Computed values

## NaLiBe2P2 (space group P-3m1)
DFT (LDA) results
conduction-band effective mass: 0.39 m_e

## orthorhombic Pb2CdSSe2 (space group Imm2)
DFT (r2SCAN) results
remark: doubtful
conduction-band effective mass: 0.23 m_e

## monoclinic K2CdCl4 (space group C2/m)
DFT (r2SCAN) results
conduction-band effective mass: 0.46 m_e

## cubic MgZnSc4Se8 (space group F-43m)
mBJ results
conduction-band effective mass: 0.42 m_e

## CsRbSb2S4 (space group C2)
r2SCAN+D4+SOC results
conduction-band effective mass: 0.82 m_e

## LaZnPS (space group R-3m)
hybrid DFT (HSE06) results
conduction-band effective mass: 0.22 m_e

## monoclinic S (sulfur) (space group C2/c)
PBEsol+D3(BJ) results
conduction-band effective mass: 0.30 m_e

## trigonal IrSF (space group P3m1)
DFT (LDA) results
conduction-band effective mass: 1.23 m_e

## tetragonal ZrOTe (space group P4/nmm), nanosheet, 2L
r2SCAN+rVV10 results
conduction-band effective mass: 1.02 m_e

## InGaSe2 (space group Pmma)
OFR2 results
conduction-band effective mass: 0.13 m_e

## trigonal Ba3Mg4Zn2Sb6 (space group P31m)
DFT (r2SCAN) results
remark: doubtful
conduction-band effective mass: 0.32 m_e

## monoclinic GaAlBAs3 (space group Pm)
TM results
conduction-band effective mass: 0.31 m_e